Formula	System	Theory	Remark	Result
AlN	(Sc(Al) + Zr(Al)) complex, charge -1, spin 1, about Cs symmetry, nucleus: Sc with 4 N at 2.07 to 2.13 Å, part of the defect, 2.79 Å from the atom with the most spin	DFT-HSE06	not checked against measurements	nuclear quadrupole coupling constant of ⁴⁵Sc -13.9 MHz; asymmetry parameter η 0.01
MgO	Os(Mg) center, net spin 1 μB at charge +1 and 0 μB at charge 0	DFT-HSE06	the carrier changes its orbital on the way; from an extrapolated curve; such barriers missed their lab check, and real ones can be far lower	classical activation energy for hole capture at charge 0, from the CC diagram 1.13 eV
cubic BN	(S(N) + Hᵢ) complex, charge +1, spin 1/2, about Cs symmetry, nucleus: N with 1 H at 1.03 Å and 3 B at 1.53 to 1.54 Å, 2.37 Å from the atom with the most spin	DFT-HSE06	this charge is never the stable one	¹⁴N isotropic hyperfine coupling constant 52.4 MHz; axial part b of the ¹⁴N hyperfine interaction (A∥ = a_iso + 2b) 10.8 MHz; ¹⁴N NQCC 0.30 MHz; asymmetry parameter η 0.22; local spin population from Voronoi analysis 0.159 electrons; atomic s spin population ρ_s (PAW sphere) 0.018 electrons
*Ti(CH₃)Cl₃ → *Ti(CH₂)Cl₃ + *H on the Si/Ti-terminated Ti₅Si₃(0001) facet	-	rev-vdW-DF2	the program warned about an electronic state; it probably has a faster way to split	C–H distance in the transition state, breaking bond 1.56 Å; imaginary frequency of the transition state (magnitude, rigid slab) 917 cm^-1; net Bader charge of the adsorbate at the transition state -1.66 e; ZPE difference between transition state and initial state -0.19 eV